Computed values

| Formula | Space group | Theory | Total magnetic moment per atom [μB per atom] |
|---|---|---|---|
| O11U2V2 | P21/c | DFT (r2SCAN) | 0.00 |
| CuGaSnSeS3 | C2/m | hybrid DFT (HSE06) | 0.00 |
| Al4GaNi4Rh | R3m | HSE06+D3 | 0.00 |
| CeO4Th | R-3m | DFT (PBEsol) | 0.00 |
| B3O9Sr3Y | R-3 | hybrid DFT (HSE06) | 0.00 |
| La2Te3O12 | P21/c | hybrid DFT (HSE06) | 0.00 |
| LuV31C31H | C2/m | DFT (r2SCAN) | 0.00 |
| N4NbY3 | Cmmm | DFT (r2SCAN) | 0.00 |
| Pt3Ru | R-3m | DFT (r2SCAN) | 0.00 |
| AgAu13Cu8Pd2 | Cmm2 | DFT (r2SCAN) | 0.00 |
| BaF7Nb | Pa-3 | DFT (PBEsol) | 0.00 |
| KGaGe | P4/nmm | r²SCAN+rVV10 | 0.00 |
| O2Pb | P21/c | DFT (r2SCAN) | 0.00 |
| AlCa4Si3 | Imm2 | DFT (PBEsol) | 0.00 |
| B2BaSe6 | Cmce | r²SCAN+rVV10 | 0.00 |
| CuSc2Si | Pmc21 | DFT (r2SCAN) | 0.00 |